First-principles data

With PBEsol on HSE06 geometries, we obtain for cobalt at the titanium position in rutile (TiO₂) (charge +1, spin 1, about C1 symmetry, nucleus: O with 3 Ti at 1.94 to 1.98 Å, 2.83 Å from the atom with the most spin) (remark: this charge is never the stable one) a ¹⁷O isotropic hyperfine coupling constant of -0.54 MHz, an anisotropic ¹⁷O hyperfine coupling constant b (A∥ = a + 2b) of -1.08 MHz, a ¹⁷O NQCC of 1.10 MHz and a net unpaired spin inside the atomic Voronoi polyhedron of 0.012 electrons.